Calculated properties

Formula	Symmetry	Case	Method	Remark	Result
a-InGaZnO (In:Ga:Zn = 1:3:6)	-	12 non-hydroxyl O atoms (those within 4 Å of the defect) at interstitial H (charge -1; as a hydroxyl; nearest metals Ga at 2.4 Å, Zn at 2.5 Å, Zn at 2.6 Å, Zn at 2.7 Å and Ga at 2.9 Å)	r2SCAN meta-GGA	not checked against measurements; a learned potential made the glass; metals trap two of the electrons, and in HSE06 such forms are almost never as stable as charge +1; includes a lasting rearrangement of the glass; without the cell's charged background, about 0.2 eV higher per unit of positive charge	mean O 1s ΔBE (initial state, same atoms, defective minus defect-free) -0.05 eV
the gas-phase dissociation HfCl2(OEt) → HfCl(OEt) + Cl	-	-	B2GP-PLYP-D3(BJ)//ωB97X-D3(BJ)	not checked against measurements; the spin-orbit correction may lower a closed shell slightly too much	bond dissociation energy (BDE) at 0 K 5.10 eV
adsorbate-free monoclinic HfO₂(1̄11) surface	-	ordered monolayer of the amine C10H6F17N (R-NH2 → RNH2*, R = 1H,1H,2H,2H-perfluorodecyl), 3-molecule cell, 3.44 molecules/nm²	rev-vdW-DF2	-	number of gauche defects in the tails 3 per cell; mean molecule–substrate bond count 1 per molecule; average N(molecule)–Hf(surface) bond distance 2.39 Å
an isolated pair of neutral P and Ta atoms	-	lowest electronic state found, spin-unrestricted	scalar-relativistic Hartree-Fock	unlike r2SCAN's	N↑ − N↓ at 2 Å separation 2
wurtzite Al0.75Sc0.25N with Si on 6.25% of the cation sites and compensating vacancies on 2.08% of the cation sites	-	(0001) film at -2% biaxial strain, one quasi-random Al32Sc12Si3N48 cell	r2SCAN meta-GGA	not checked against measurements	piezoelectrically stiffened longitudinal sound velocity along the c axis 9.64 km s⁻¹
amorphous InZnO_x (In/Zn = 5/1)	-	In atom (with a share of the trapped electrons; neighbours O at 2.16, 2.22, 2.26, 2.26 and 2.34 Å; nearest metal Zn at 3.12 Å; 5.85 Å from the defect) at interstitial H (charge -1; as a hydroxyl; nearest metals In at 2.6 Å, In at 2.7 Å, In at 2.8 Å, In at 2.9 Å and In at 2.9 Å)	HSE06 ΔSCF on r²SCAN geometries	not checked against measurements; a learned potential made the glass; it may ionize in a larger cell; metals trap two of the electrons, and in HSE06 such forms are almost never as stable as charge +1; includes a lasting rearrangement of the glass; without the cell's charged background, about 0.2 eV higher per unit of positive charge	In 3d core-level shift (CLS) from the mean In binding energy in the pristine film -0.65 eV
isolated system of one neutral titanium atom and one neutral cesium atom	-	energies in the center-of-mass system, collision at zero impact parameter, lowest state found	scalar-relativistic r²SCAN	not checked against measurements; r2SCAN's free Ti atom has a configuration that isn't the lowest in CCSD(T)	minimum internuclear distance at a collision energy of 1 eV 2.295 Å; minimum internuclear distance at a collision energy of 3 eV 2.059 Å; minimum internuclear distance at a collision energy of 10 eV 1.766 Å; minimum internuclear distance at a collision energy of 30 eV 1.477 Å; minimum internuclear distance at a collision energy of 100 eV 1.151 Å
atomic H on the ferromagnetic Co(0001) surface	-	2.1 H atoms/nm², most stable site	rev-vdW-DF2	-	lowest of the three H normal-mode frequencies in a rigid host 861 cm-1; second lowest of the three H normal-mode frequencies in a rigid host 868 cm-1; highest of the three vibrational frequencies of H (host atoms fixed) 1133 cm-1
baddeleyite (zirconium oxide)	-	C dopant on an O site complexed with a H interstitial, charge +1, at a 3-fold site of O, C1 symmetry, local vibrational mode: the 2nd highest of 3, a bend or wag of H across its bond to C	r2SCAN meta-GGA	-	fraction of the mode's kinetic energy localized on the defect's H atom 0.90; fraction of the mode's kinetic energy localized on the defect's C atom 0.06; modal KE fraction (O neighbour, 1.50 Å from defect C) 0.04
Y,Ge-codoped polar orthorhombic (Pca2_1) ZrO₂ with Y on 6.25% and Ge on 3.12% of the cation sites and compensating vacancies on 1.56% of the O sites	-	cell and ions relaxed to zero stress, single Zr₂₉Y₂GeO₆₃ SQS cell, single-domain state, 1 along the long axis, 3 along P measured from the fluorite phase	r²SCAN+rVV10	-	clamped-ion C33 426 GPa
Si2ON2	Cmc21	Ir on Si's site	DD-RSH-CAM	-	dNN(Ir–N) at q = -4 2.07 Å; Ir off-site displacement, q = -4 0.74 Å
homogeneous gas-phase conversion of NbCl₅ to Nb(N(CH₃)₂)Cl₄ by ligand exchange with Al(N(CH₃)₂)3 releasing Al(N(CH₃)₂)2Cl	-	-	ωB97X-D3(BJ)	-	Nb–Cl bond distance (reacting bond, first reactant) 2.30 Å; first-reactant Mayer bond order for the Nb–Cl bond that undergoes reaction 1.13; Hirshfeld charge of Nb in the first reactant 0.74 e; Al–N bond length (reacting bond, second reactant) 1.78 Å; BO_Mayer(Al–N) of the reacting bond in reactant 2 1.11; Hirshfeld charge at the Al center of the second reactant 0.58 e
low-density amorphous InGaZnO₄ (5.53 g/cm³)	-	O atom (neighbours Ga at 1.84 Å (which has 4 O), Zn at 1.92 Å (4 O), In at 2.07 Å (5 O)), quenched sample no. 8, free of defects	r2SCAN meta-GGA	not checked against measurements; a learned potential made the glass	initial-state O 1s binding energy relative to the average for oxygen in the defect-free film 0.41 eV
reaction H2* → 2 H* on Al-terminated θ-CuAl2(001) precovered with 2.7 (Cp) per nm²	-	1.83 nm² surface supercell	rev-vdW-DF2	not checked against measurements	energy of reaction with all species adsorbed separately 0.01 eV
bare (0001) face of ruthenium	-	reaction HfCp(NMe2)3 → Hf(C5H5)(NMe2)2* + NMe2* (HfCp(NMe2)3 = (cyclopentadienyl)tris(dimethylamido)hafnium) at a full inhibitor layer of acetylacetone (enol) (bound by Hacac → C5H7O2* + ½ H2; 2.5 per nm²), less one molecule per cell,, surface cell area 1.57 nm², p = 10 Pa	transition-state theory on r²SCAN+rVV10	not checked against measurements; from a constrained structure, not a true saddle; with estimated vibrations	log10 A (s⁻¹), reaction from the adsorbed state, 250 °C 8.4; log10 of the rate constant from the adsorbed state in s⁻¹ at 250 °C -6.5
indium monophosphide	F4̄3m, no. 216	glide on (111) with slip vector 1/6[112̄], glide set, ε∥ = +2% (biaxial, in the slip plane, tension positive)	LDA on r²SCAN geometries	not checked against measurements	unstable stacking fault energy γ_usf with relaxation only normal to the slip plane 1085 mJ/m²; γ-surface energy at the full slip vector, atoms relaxed only perpendicular to the slip plane 29.8 mJ/m²
reaction Rh(hfac)(CO)2(g) + 7/4 O2(g) → Rh(s) + 5/2 CF2O(g) + 1/2 CO2(g) + 4 CO(g) + HF(g)	-	hfac: hexafluoroacetylacetonate	optB88-vdW//rev-vdW-DF2	this method missed its lab check, putting depositions too far uphill	ΔE_elec of reaction -3.76 eV; free energy of reaction, ΔGr, at 200 °C and a partial pressure of 1 bar for each gas -8.06 eV; free energy of reaction, ΔGr, at 300 °C and a partial pressure of 1 bar for each gas -8.88 eV; free energy of reaction, ΔGr, at 400 °C and a partial pressure of 1 bar for each gas -9.70 eV
SiCl₂N(C(CH₃)(NCH(CH₃)₂))(CH(CH₃)₂)* → SiClN(C(CH₃)(NCH(CH₃)₂))(CH(CH₃)₂)* + Cl* on the Ni-terminated δ-Ni₂Si(100) surface (axes b < a < c)	-	-	rev-vdW-DF2	this method missed its lab check; the barrier may be too low, as DFT didn't follow the whole path	energy barrier for the surface reaction from the adsorbed initial state 0.22 eV
gas-phase dissociative electron attachment e⁻ + nPrCOOH → CH3CH2CH2CO2⁻ + H	-	parent molecule: butyric acid	PBE0-D3(BJ)//ωB97X-D3(BJ)	not checked against measurements	minimum energy thermochemically required for the reaction at 0 K 1.34 eV
beta-trisilicon tetranitride	-	H dopant on a N site, N site at Wyckoff 2c (3-fold axis), q = +2, without phonon–carrier scattering, defect density 1e20 cm⁻³, orientational average	PBEsol (partly with r²SCAN force constants) + T-matrix and Boltzmann transport	the same calculation in r2SCAN missed its lab check on dopants that give free carriers; the defect's scattering is probably a little low; this method makes the pure crystal's conductivity far too high; a defect's relative effect may be much too large; rough, as a distortion around the defect is nearly unstable	reduction in lattice thermal conductivity at 300 K 51 %
isolated system of one neutral iron atom and one neutral technetium atom	-	for the lowest state found, signed by the polarity of the technetium end	scalar-relativistic r²SCAN	-	μ at 0.6 Å separation 0.87 D; μ at 0.7 Å separation 0.66 D; μ at 0.8 Å separation 0.79 D; μ at 0.9 Å separation 0.65 D; μ at 1 Å separation 0.65 D; μ at 1.1 Å separation 0.64 D
gas-phase reaction SeMe(SH) → SeMe + SH	-	-	PBE0-D3(BJ)	-	length of the Se-S bond to the dissociating ligand before dissociation 2.184 Å; total Mayer-Wiberg bond order to the leaving ligand 1.02; relaxed force constant (1/compliance constant) of the scissile bond 235 N/m; sum of Bader atomic charges over the leaving ligand in the reactant -0.15 e; bond snapping energy (electronic, unrelaxed fragments) 264 kJ mol⁻¹
reaction [Co(NH₃)₃(H₂O)₃]³⁺ ⇌ [Co(NH₃)₃(OH)(H₂O)₂]²⁺ + H⁺ in aqueous solution	-	-	DLPNO-CCSD(T)/CBS//B3LYP-D4 plus ωB97M-V/SMD solvation with no outer waters and a literature proton hydration energy	the same calculation in ωB97M-V/SMD missed its lab check; the method's mean absolute error on like measurements is 4.4 log units; a species may have a lower form	ionisation constant pKa at 25 °C -0.5
ZrO₂:(Mg,Ta) in the polar Pca2₁ phase, on 3.12% and 6.25% of cation sites respectively	-	cell and ions relaxed to zero stress, single Zr₂₉Ta₂MgO₆₄ SQS cell	r²SCAN+rVV10	-	mass density 6.258 g/cm³; effective polar phonon frequency ω_eff 305 cm-1